Computed values

Task: estimate the PET-OMAD-S (machine-learned potential) result for BaSnS<sub>3</sub> (C2/m, No. 12) (remark: without LO-TO splitting).
Answer: top zone-centre optical mode 339 cm^-1

Q: What does MACE-MPA-0 (machine-learned potential) give for Hf<sub>4</sub>N (Pm-3m, No. 221) (remark: without LO-TO splitting)?
A: The top zone-centre optical mode is 446 cm^-1.

Q: What does DFT-r2SCAN give for wurtzite MgSe (P63mc) (+0.75% uniaxial strain along [1-100]) (remark: without LO-TO splitting)?
A: The top zone-centre optical mode is 299 cm^-1.

Task: estimate the DFT-r2SCAN result for K<sub>2</sub>CdSiSe<sub>4</sub> (I-42m, No. 121) (remark: without LO-TO splitting).
Answer: top zone-centre optical mode 403 cm^-1

Q: What does DFT-PBEsol give for Mg<sub>3</sub>Cd<sub>3</sub>SeTe<sub>5</sub> (P3m1, No. 156) (remark: without LO-TO splitting)?
A: The top zone-centre optical mode is 273 cm^-1.

Task: estimate the DFT-PBEsol result for Ba2MgCl6 (P-62m) (remark: without LO-TO splitting).
Answer: top zone-centre optical mode 252 cm^-1

Q: What does PET-MAD-S 1.6 (machine-learned potential) give for Ga6BAs7 (R3m) (on the lattice of Al6BAs7) (remark: without LO-TO splitting)?
A: The top zone-centre optical mode is 614 cm^-1.

Q: What does DFT-PBEsol give for Ag2PtPd (P4/mmm) (remark: without LO-TO splitting)?
A: The top zone-centre optical mode is 198 cm^-1.

Task: estimate the DFT-r2SCAN result for LaRuBiO<sub>6</sub> (P312, No. 149) (remark: without LO-TO splitting).
Answer: top zone-centre optical mode 671 cm^-1

Q: What does DFT-r2SCAN give for Ti<sub>3</sub>ZnCo<sub>2</sub> (P4/mmm, No. 123) (remark: without LO-TO splitting)?
A: The top zone-centre optical mode is 313 cm^-1.

Task: estimate the DFT-HSE06 result for BiMoN3 (Cmcm) (-2% biaxial strain in the (001) plane) (remark: without LO-TO splitting).
Answer: top zone-centre optical mode 933 cm^-1

Q: What does DFT-HSE06 give for CaIrRuSi<sub>2</sub> (I-4m2, No. 119) (on the lattice of CaIrRuGe2) (remark: without LO-TO splitting)?
A: The top zone-centre optical mode is 364 cm^-1.